{"compound": "AgSe₂Zr", "space_group": "P3̄m1", "method": "HISS", "elastic constant C13 [GPa]": 55.62, "elastic constant C33 [GPa]": 110.9, "elastic constant C44 [GPa]": 15.63, "Poisson's ratio (Hill average)": 0.353, "longitudinal speed of sound in a polycrystal [km/s]": 4.000, "transverse speed of sound in a polycrystal [km/s]": 1.906}
{"compound": "Cs₃RbSe₂", "space_group": "P4̄m2", "method": "optPBE-vdW", "elastic constant C13 [GPa]": 8.91, "elastic constant C33 [GPa]": 22.39, "elastic constant C44 [GPa]": 3.88, "Poisson's ratio (Hill average)": 0.337, "longitudinal speed of sound in a polycrystal [km/s]": 2.345, "transverse speed of sound in a polycrystal [km/s]": 1.162}
{"compound": "CuNi₂Zr", "space_group": "I4/mmm", "method": "PBEsol", "elastic constant C13 [GPa]": 140.9, "elastic constant C33 [GPa]": 249.5, "elastic constant C44 [GPa]": 86.07, "Drude plasma energy (mean over directions) [eV]": 4.383, "Drude plasma energy (in the basal plane) [eV]": 4.464, "Drude plasma energy (along c) [eV]": 4.214}
{"compound": "Mg3Al2O6", "space_group": "R3m", "method": "PBEsol", "elastic constant C13 [GPa]": 94.84, "elastic constant C33 [GPa]": 278.5, "elastic constant C44 [GPa]": 51.39, "Poisson's ratio (Hill average)": 0.346, "longitudinal speed of sound in a polycrystal [km/s]": 8.496, "transverse speed of sound in a polycrystal [km/s]": 4.119}
{"compound": "LuO₈V₂Y", "space_group": "I4̄m2", "method": "HISS", "elastic constant C13 [GPa]": 94.02, "elastic constant C33 [GPa]": 345.8, "elastic constant C44 [GPa]": 54.08, "Poisson's ratio (Hill average)": 0.326, "longitudinal speed of sound in a polycrystal [km/s]": 6.557, "transverse speed of sound in a polycrystal [km/s]": 3.335}
{"compound": "GaIr₃", "space_group": "P4/mmm", "method": "PBEsol", "elastic constant C13 [GPa]": 217.2, "elastic constant C33 [GPa]": 414.8, "elastic constant C44 [GPa]": 78.31, "Drude plasma energy (mean over directions) [eV]": 6.229, "Drude plasma energy (in the basal plane) [eV]": 6.615, "resistivity times mean free path, ρλ (mean over directions) [10⁻¹⁶ Ω m²]": 6.996}
{"compound": "Ba2SH2", "space_group": "I4/mmm", "method": "N12", "elastic constant C13 [GPa]": 20.21, "elastic constant C33 [GPa]": 76.03, "elastic constant C44 [GPa]": 7.27, "Poisson's ratio (Hill average)": 0.330, "longitudinal speed of sound in a polycrystal [km/s]": 3.548, "transverse speed of sound in a polycrystal [km/s]": 1.787}
{"compound": "Ru₂ScZr", "space_group": "P4/mmm", "method": "HSE06", "elastic constant C13 [GPa]": 89.80, "elastic constant C33 [GPa]": 338.1, "elastic constant C44 [GPa]": 71.04, "Poisson's ratio (Hill average)": 0.279, "longitudinal speed of sound in a polycrystal [km/s]": 5.975, "transverse speed of sound in a polycrystal [km/s]": 3.306}